Computed values

Formula; Space group; Case; Method; Remark; Result
InBiTe2; C2/c; -; r2SCAN meta-GGA; -; enthalpy of formation -0.13 eV per atom
Sc₂InSe; R3m; on the lattice of Sc2InS; GGA-PBEsol; -; "density of electronic states g(E) within roughly 0.2 eV on either side of the Fermi level 0.597 states/eV per atom; mean magnitude of the group velocity on the Fermi surface 3.648 10⁵ m/s"
Cs₂SiH₆; Fm-3m; +2% uniaxial strain along [001], other dimensions held; HSE06 hybrid DFT; -; calculated E_gap 3.34 eV
Zr₂CrMnCo₂; Cmcm; -; WC; doubtful; net magnetic moment μ 0.12 μ_B/atom
Cs2RbCuF6; Fm-3m; -; r2SCAN meta-GGA; -; mean atomic volume 19.0 Å³ per atom
TiNi₂Si₆; P-3m1; -; vdW-DF-C09; doubtful: it includes the strain energy of another functional's geometry; enthalpy of formation -0.35 eV per atom
C12H24N2S2; P-1; -; DSH; -; calculated lowest direct bandgap 5.001 eV
TaMo2Si2C5; P3m1; -; GGA-PBEsol; -; density of electronic states g(E) within roughly 0.2 eV on either side of the Fermi level 0.458 states/eV per atom
pyrochlore Bi2Sn2O7; Fd-3m; -; GGA-PBEsol; -; "onset of the high-absorption region (α ≥ 10/μm) 3.469 eV; reflectivity at 589 nm 20.46 %; n(589 nm) 2.652; extinction coefficient κ (λ = 589 nm) 0.000; n(193 nm) 1.670; extinction coefficient κ (λ = 193 nm) 1.911"
Hf₂MoCo₆Al₃; P4/mmm; +2.4% biaxial strain in the (001) plane; GGA-PBEsol; -; lattice strain perpendicular to the (001) planes -2.262 %
Nb₅Ir; C2/m; -; GGA-PBEsol; -; "density of electronic states g(E) within roughly 0.2 eV on either side of the Fermi level 0.587 states/eV per atom; G_H 79.77 GPa; VRH-averaged elastic modulus E 213.2 GPa; Voigt-Reuss-Hill Poisson ratio ν_VRH 0.336; longitudinal sound velocity v_l (polycrystalline) 5.477 km/s; v_t (polycrystal) 2.720 km/s"
SrZn₂Te₃; P-3m1; -; r2SCAN meta-GGA; -; "reflectivity at 589 nm 36.80 %; n(589 nm) 3.911; extinction coefficient κ (λ = 589 nm) 0.796; n(193 nm) 1.052; extinction coefficient κ (λ = 193 nm) 2.066"